Computed values

[PET-OMat-S (machine-learned potential)] LaNiRhSbSn in P4/nmm, No. 129: elastic constant C44 = 54.82 GPa, Poisson's ratio (Hill) = 0.322, polycrystalline P-wave velocity = 4.300 km/s, polycrystalline transverse sound velocity = 2.203 km/s, elastic Debye temperature θ_D = 266.6 K